{"compound": "cadmium selenate", "space_group": "Cmcm, #63", "method": "r2SCAN+rVV10", "net magnetic moment [μB per atom]": 0.00}
{"compound": "β-GaAlO₃", "method": "DFT-r2SCAN", "bulk modulus [GPa]": 193}
{"compound": "dimolybdenum trioxide", "space_group": "R3̄c, #167", "method": "spin-polarised G0W0@HSE06", "margin from the conduction edge up to the lowest empty d level by G0W0 from HSE06 [eV]": 0.00}
{"compound": "Bi2TeSe5", "space_group": "P-1", "method": "r2SCAN+rVV10", "net magnetic moment [μB per atom]": 0.00}
{"compound": "ScMnSi", "space_group": "P4/nmm", "method": "DFT-r2SCAN", "largest atomic moment [μB]": 3.30, "magnetisation [T]": 0.00, "size of the spin polarisation at Fermi level [%]": 0.00, "lead of parallel spins over the best other order [meV per magnetic atom]": -28}
{"compound": "germanium(1 0 0) slab", "space_group": "P2₁, #4", "method": "DFT-r2SCAN", "work function [eV]": 4.44, "experiment": "Ge (Fd-3m): work function 4.76 eV"}
{"compound": "FeNbTe₂", "space_group": "P3m1, #156", "system": "double counting: fixed, bands: r2scan, kelvin: 600", "method": "r2SCAN+DMFT at 600 K with a fixed double counting, paramagnetic", "paramagnet's gap by DMFT [eV]": 0.0, "paramagnet's largest lasting local moment along one axis by DMFT [μB]": 0.65, "largest instantaneous local moment along one axis by DMFT [μB]": 1.80}
{"compound": "Sr₃YFeN₄", "space_group": "P2₁/m, #11", "method": "DFT-r2SCAN", "largest atomic moment [μB]": 2.22, "magnetisation [T]": 0.00, "lead of parallel spins over the best other order [meV per magnetic atom]": -8}
{"compound": "Pr₂Cd₃Sb₄", "space_group": "Cmc2₁, #36", "method": "r2SCAN+rVV10", "remark": "4f moments left out", "net magnetic moment [μB per atom]": 0.00}
{"compound": "AgSbTeO6", "space_group": "P-31c", "method": "r2SCANh", "volume [Å³ per atom]": 13.8}
{"compound": "Y2HfSi", "space_group": "I4/mcm", "method": "DFT-r2SCAN", "net magnetic moment [μB per atom]": 0.00}
{"compound": "Pd₁₃S₂", "space_group": "P1̄, #2", "method": "DFT-r2SCAN", "density [g/cm³]": 10.42, "energy above competing phases [meV/atom]": 41, "cohesive energy [eV/atom]": 4.05, "states at Fermi level [per eV per atom]": 0.57}